crystal  symmetry  case  theory  result
YGaI  P-3m1, No. 164  -  r²SCAN+rVV10  field gradient Vzz (Y) 0.76 ×10²¹ V/m²; field gradient's asymmetry (Y) 0.00; field gradient Vzz (Ga) -1.62 ×10²¹ V/m²; field gradient's asymmetry (Ga) 0.00; quadrupole coupling size (Ga) 6.69 MHz; highest NQR line (Ga) 3.34 MHz
Ca₂BiTaO₆  R-3, No. 148  -  r²SCAN shifted to the HSE06 gap  onset of direct absorption at 1 per μm 3.69 eV; calculated onset above band gap 0.26 eV; onset of direct absorption at 10 per μm 3.93 eV; direct absorption at 589 nm 0.00 per μm; efficiency of an ideal solar cell 0.5 μm thick by direct absorption 0.9 %
YBiSiO5  Pbca  -  r²SCAN shifted to the HSE06 gap with spin–orbit coupling  refractive index at long wavelengths 1.99; electronic permittivity 3.97; refractive index at 589 nm 2.04; birefringence at long wavelengths 0.014; birefringence at 589 nm 0.017; Abbe number 30
PtAu(SO₄)₂  C2/m, No. 12  -  r2SCAN  mean Bader basin volume (Pt) 14.9 Å³; mean Bader basin volume (Au) 28.5 Å³; mean Bader basin volume (S) 3.7 Å³; mean Bader basin volume (O) 14.5 Å³
Rb₂CuCl₃F  Amm2, No. 38  -  r²SCAN+U+rVV10  mean Bader charge (Rb) 0.87 e; mean Bader charge (Cu) 1.02 e; mean Bader charge (Cl) -0.66 e; mean Bader charge (F) -0.79 e
ordered Na₀.₅Li₀.₅CdF₃  R3, No. 146  -  r²SCAN with spin–orbit coupling  valence spin splitting 0.00 meV; conduction spin splitting 0.00 meV
C₈H₂₃AgN₂O₅  P-1, No. 2  -  r²SCAN+rVV10 shifted to the HSE06 gap  refractive index at long wavelengths 1.59; electronic permittivity 2.53; refractive index at 589 nm 1.61; birefringence at long wavelengths 0.046; birefringence at 589 nm 0.049; Abbe number 56
K₂NaPdF₆  I4/mmm, No. 139  -  r2SCAN  hole mass (in the ab plane) 33 m_e; hole mass (along c) 6.0 m_e
Y₂Zr₂N₃  C2/m, No. 12  -  r2SCAN  electrons per atom (filled shells, Y 4d) 1.8; band centre from the Fermi level (filled shells, Y 4d) -2.71 eV; electrons per atom (filled shells, Zr 4d) 2.5; band centre from the Fermi level (filled shells, Zr 4d) -2.81 eV; electrons per atom (filled shells, N 2p) 4.1; band centre from the Fermi level (filled shells, N 2p) -4.24 eV
NbNiSe₅  Cmcm, No. 63  -  r²SCAN+rVV10  mean Bader basin volume (Ni) 10.4 Å³; mean Bader basin volume (Nb) 12.4 Å³; mean Bader basin volume (Se) 25.3 Å³
MgCdSnF₆  P312, No. 149  119Sn Mössbauer resonance  r2SCAN  isomer shift against CaSnO3 or SnO2 (Sn) 4.57 mm/s; quadrupole splitting (Sn) 0.02 mm/s; field gradient Vzz (Sn) -0.24 ×10²¹ V/m²; field gradient's asymmetry (Sn) 0.00
Na3MnIn3Br8  R-3m  -  r²SCAN+U+rVV10  mean electron effective mass 0.62 electron masses
ZrCuAs₂  I4/mmm, No. 139  -  r2SCAN  resistivity times mean free path along worst axis 38.1 ×10⁻¹⁶ Ω m²
Ba₂CoInO₅  P2₁, No. 4  -  HSE06  calculated least direct gap 3.30 eV
Hf2Co3Ni4  Fmmm  -  r2SCAN  field gradient Vzz (Hf) 8.40 ×10²¹ V/m²; field gradient's asymmetry (Hf) 0.47; quadrupole coupling size (Hf) 684 MHz; highest NQR line (Hf) 143 MHz; field gradient Vzz (Ni) 2.40 ×10²¹ V/m²; field gradient's asymmetry (Ni) 0.52
Y2NBr2Cl  C2/m  -  HSE06  calculated least direct gap 3.52 eV; calculated band gap with spin-orbit coupling 2.93 eV
Pt₄Cd₃Al  P4/mmm, No. 123  -  r2SCAN  plasma frequency 6.19 eV; rms Fermi velocity 9.55 ×10⁵ m/s; resistivity times mean free path 13.4 ×10⁻¹⁶ Ω m²; lowest plasma frequency 5.96 eV; highest plasma frequency 6.63 eV; resistivity times mean free path along best axis 12.7 ×10⁻¹⁶ Ω m²
LaNi₄Si₄  I4/m, No. 87  -  r2SCAN  electrons per atom (filled shells, Si 3p) 2.9; band centre from the Fermi level (filled shells, Si 3p) -4.63 eV
KOs(PO4)2  R-3  -  r2SCAN  electron density of states mass 9.3 m_e; effective density of conduction states at 300 K 7.1e+20 per cm³; distance to the next conduction band of its spin 0.09 eV; hole mass 6.3 m_e; hole density of states mass 7.1 m_e; effective density of valence states at 300 K 4.8e+20 per cm³
Cu₃Cr₄Te₈  Imm2, No. 44  -  r2SCAN  magnetisation 0.36 T; spin polarisation at Fermi level 37 %
Fe₂Co₃Ge  P-3m1, No. 164  -  r2SCAN  elastic constant (C11) 376 GPa; elastic constant (C12) 135 GPa; elastic constant (C13) 112 GPa; elastic constant (C33) 384 GPa; elastic constant (C44) 94.9 GPa; elastic constant (C14) -32.7 GPa
La2SiAs  Cmcm  -  r²SCAN+rVV10  volume 28.1 Å³ per atom
LaAuTeS  Pbcm, No. 57  -  r²SCAN+rVV10  formation energy -1.43 eV per atom
Pd₂Pt₃Cu  C2/c, No. 15  -  r2SCAN  volume 14.6 Å³ per atom
AcH(CN₂)  P2₁/m, No. 11  -  r2SCAN  mean Bader charge (Ac) 2.22 e; mean Bader charge (C) 1.73 e; mean Bader charge (N) -1.64 e; mean Bader charge (H) -0.66 e
Y2FeC2  C2/m  -  r2SCAN  net magnetic moment 0.00 μB per atom
Cu₃Si  Cmmm, No. 65  -  r2SCAN  resistivity times mean free path along worst axis 9.61 ×10⁻¹⁶ Ω m²
Na3NdTb2S6  C2/m  -  r2SCAN  hole mass (at 3° from the normal to the ab plane) 1.4 m_e; hole mass (across that direction) 1.2 m_e
TaIrSe₄  Cm, No. 8  -  r²SCAN+rVV10 shifted to the HSE06 gap  calculated onset above band gap 0.19 eV; onset of direct absorption at 10 per μm 1.28 eV; direct absorption at 589 nm 12 per μm; efficiency of an ideal solar cell 0.5 μm thick by direct absorption 24.0 %
NbCo₂Zn  P4/mmm, No. 123  -  r2SCAN  permittivity at 633 nm (ε1) 6.2; permittivity at 633 nm (ε2) 23
Ba2Y(BO3)2Cl  P21/m  -  r2SCAN  nearest neighbours (B–O) 1.35 Å; nearest neighbours (Y–O) 2.25 Å; nearest neighbours (Ba–O) 2.63 Å; nearest neighbours (Ba–Cl) 3.18 Å
U₃Pt₃Sn₄  I-43d, No. 220  -  r2SCAN  states at the Fermi level per eV per atom of its element (U 6d) 0.65; states at the Fermi level per eV per atom of its element (U 5f) 1.45; states at the Fermi level per eV per atom of its element (Pt 5d) 0.29; states at the Fermi level per eV per atom of its element (Sn 5s) 0.035; states at the Fermi level per eV per atom of its element (Sn 5p) 0.50